We ran EAM (force field) on the (100) facet of Co₂PtAl (No. 139) (3.6 Å thick film) and found that its surface energy is 1.99 J/m². We ran GGA-PBEsol on the (112̄0) facet of PbSi₅ (No. 156) (6.0 Å thick film) and found that its surface energy is 0.93 J/m².